Calculated properties

A Ga atom (neighbours O at 1.83, 1.83 and 1.87 Å; nearest metal Zn at 2.91 Å; 2.07 Å from the defect) at an O vacancy holding one H (charge 0; as H on metal; the missing O was bonded to 1 Ga and 3 Zn; nearest metals Zn at 1.7 Å, Zn at 1.9 Å, Ga at 2.1 Å, Zn at 2.2 Å and In at 3.4 Å) in amorphous InGaZnO4 (a-InGaZnO4) was studied in DFT (r2SCAN) (remark: not checked against measurements; a learned potential made the glass; it may ionize in a larger cell; this method's Ga and In couplings were 30 to 70% too small in two measured radicals; the isotropic part lacks core polarization; this form is never the stable one in HSE06), where its isotropic hyperfine coupling a_iso of gallium-69 equals 504 MHz, its principal value of A(⁶⁹Ga) with the smallest magnitude equals 471 MHz, its principal ⁶⁹Ga hyperfine coupling constant of intermediate magnitude equals 474 MHz and its ⁶⁹Ga hyperfine tensor eigenvalue of greatest magnitude equals 565 MHz.

Within r2SCAN+rVV10//rev-vdW-DF2, SiCl4(ads) → SiCl3(ads) + Cl(ads) on Si-terminated Mo3Si(110), PF3-precovered at 3.7 nm⁻² (1.35 nm² surface supercell) (remark: the same calculation in rev-vdW-DF2 missed its lab check on clean surfaces' barriers; a lower path may have been missed; DFT didn't follow the whole path) is found to have a forward barrier E_a,fwd, referenced to the adsorbed reactant of 0.91 eV and an apparent activation energy relative to the gas-phase reactant of 0.33 eV.

Within PBEsol on HSE06 geometries, the N-Mg pair (N_B–Mg_B) in h-BN in P6_3/mmc, #194 (at the measured lattice, charge +2, spin 1/2, about C1 symmetry, nucleus: N with 2 B at 1.43 Å and 1 Mg at 1.97 Å, with the most spin) is found to have an isotropic part of the nitrogen-14 hyperfine tensor of 25.9 MHz, a dipolar hyperfine coupling T of ¹⁴N (A∥ = A_iso + 2T) of 25.2 MHz, a ¹⁴N NQCC of 2.86 MHz and a net spin within the atom's Voronoi cell of 0.499 electrons.

Within G0W0@ωB97X-D3(BJ)//ωB97X-D3(BJ), gaseous SnCl3(OiPr) (name: trichloro(isopropoxo)tin) (remark: not checked against measurements) is found to have an ionization energy of occupied level 14, counted from the highest, degenerate levels grouped of 19.8 eV, an ionization energy of occupied level 15, counted from the highest, degenerate levels grouped of 22.9 eV, an ionization energy of occupied level 16, counted from the highest, degenerate levels grouped of 24.9 eV, an ionization energy of occupied level 17, counted from the highest, degenerate levels grouped of 25.2 eV, an ionization energy of occupied level 18, counted from the highest, degenerate levels grouped of 25.9 eV and an ionization energy of occupied level 19, counted from the highest, degenerate levels grouped of 30.8 eV.